First-principles data

## Ge2N2O [Cmc21]
PBEsol results
directionally averaged hole effective mass (harmonic mean): 1.542 mₑ

## NbO<sub>8</sub>ScSi<sub>2</sub> [I-4m2, No. 119], (110)-plane biaxial strain: -3.6%, cell clamped out of plane
r²SCAN results
directionally averaged hole effective mass (harmonic mean): 2.348 mₑ
total energy per atom referenced to zero strain: 51.80 meV per atom
average in-plane stress (σ<sub>xx</sub> + σ<sub>yy</sub>)/2 (tensile > 0): -23.21 GPa

## AlGa<sub>3</sub>P<sub>3</sub>Sb [R3m, No. 160]
LDA results
directionally averaged hole effective mass (harmonic mean): 0.167 mₑ

## C<sub>2</sub>GePb [P-6m2, No. 187]
r²SCAN+rVV10 results
remark: doubtful
directionally averaged hole effective mass (harmonic mean): 0.134 mₑ

## GeO<sub>8</sub>Si<sub>3</sub> [Immm, No. 71]
LDA results
directionally averaged hole effective mass (harmonic mean): 1.232 mₑ

## Ca<sub>3</sub>P<sub>2</sub> [P-3m1, No. 164]
LDA results
directionally averaged hole effective mass (harmonic mean): 0.415 mₑ

## F<sub>4</sub>In<sub>2</sub>Zn [I4/mmm, No. 139]
r²SCAN results
directionally averaged hole effective mass (harmonic mean): 1.239 mₑ

## BiCs [P2<sub>1</sub>/c, No. 14]
r²SCAN results
directionally averaged hole effective mass (harmonic mean): 0.625 mₑ

## Zn3S2Se [P3m1], +2.4% biaxial strain in the (11-20) plane, other dimensions held
PBE results
directionally averaged hole effective mass (harmonic mean): 0.319 mₑ
total energy per atom referenced to zero strain: 10.59 meV per atom
average in-plane stress (σ<sub>xx</sub> + σ<sub>yy</sub>)/2 (tensile > 0): 3.339 GPa

## HfO<sub>4</sub>Zr [P4/mmm, No. 123]
PBE results
directionally averaged hole effective mass (harmonic mean): 0.715 mₑ

## O<sub>8</sub>Ti<sub>3</sub>Zr [C222, No. 21], under +1.2% shear between [100] and [010]
r²SCAN results
remark: doubtful: the cells may differ in a second way, such as a distortion that only some of them made, so their differences needn't come from the stated change
directionally averaged hole effective mass (harmonic mean): 2.590 mₑ

## Ba<sub>3</sub>In<sub>2</sub>O<sub>3</sub>S<sub>3</sub> [Imm2, No. 44]
LAK results
directionally averaged hole effective mass (harmonic mean): 1.129 mₑ

## N<sub>4</sub>Si<sub>2</sub>Zr [Pm, No. 6], uniaxial strain ε = -2.4% along [010]
GFN1-xTB (tight binding) results
directionally averaged hole effective mass (harmonic mean): 1.939 mₑ
total energy per atom referenced to zero strain: 6.047 meV per atom
σ<sub>uniaxial</sub> (tensile > 0): -6.570 GPa

## wurtzite AlN [P63mc]
r²SCAN+D3(BJ) results
directionally averaged hole effective mass (harmonic mean): 0.684 mₑ

## CdSSeZn [Pmm2, No. 25]
PBEsol results
directionally averaged hole effective mass (harmonic mean): 0.235 mₑ

## Bi<sub>2</sub>GeSb<sub>2</sub>Te<sub>7</sub> [P-3m1, No. 164], uniaxial strain ε = -1.5% along [11-20]
rev-vdW-DF2 results
remark: doubtful: the gap is so narrow that the bands may be inverted
directionally averaged hole effective mass (harmonic mean): 0.046 mₑ